First-principles data

beryllium zinc oxide Be3Zn2O5 (space group R3m) | DFT-PBEsol | lowest optical phonon at the zone centre (negative if imaginary) 61.65 cm⁻¹ | mean electronic relative permittivity 3.873 | long-wavelength refractive index (mean over directions) 1.968 | birefringence (extraordinary less ordinary index) 0.006